WC run on Rb2Se5 (C2/m) finished: harmonic mean of the directional hole effective masses = 0.470 m₀
PBEsol run on BaSr₂Bi₂O₆ (I4/mmm) (remark: doubtful) finished: average ε∞ = 6.213, directionally averaged long-wavelength refractive index = 2.493
HSE12s run on PbNiO₃ (lead nickelate) (Pm3̄m) finished: lowest optical-branch frequency at the BZ center (negative for an imaginary mode) = -60.20 cm⁻¹
PBEsol run on YRhH₆ (R3̄m) finished: theoretical minimum direct band gap = 1.843 eV
HSE06 run on PbSnMgTe3 (Imm2) finished: formation enthalpy = -0.54 eV per atom
AM05 run on LaAu₂Li₂ (I4/mmm) finished: V/N = 20.2 Å^3/atom
OFR2 run on Nb₃TiSi₂Sn₂ (P6̄m2) finished: near-Fermi-level density of states (DOS, window half-width ≈ 0.4 eV) = 0.534 states/eV per atom
r2SCAN-L run on PtAg₂CuAl₄ (P3m1) finished: V/N = 16.1 Å^3/atom
HSE06 run on Fe3Al (Fm-3m), +2% biaxial strain in the (111) plane, other dimensions held finished: theoretical E_gap = 0.00 eV; vs measured: unstrained Fe3Al (Fm-3m): band gap 0 eV (metallic, no gap)
LDA run on CO2 (Pbcn), at 1.5 GPa (remark: doubtful: the pseudopotential, basis or grid may have caused an error) finished: average electron effective mass = 2.39 m₀
MACE-MPA-0 (machine-learned potential) run on Pd₇Ge₄ (Imm2) finished: formation enthalpy = -0.48 eV per atom
PBEsol run on MgFePd₆ (P4/mmm), under biaxial strain of +2% in the (001) plane finished: magnetization M = 0.51 Bohr magnetons per atom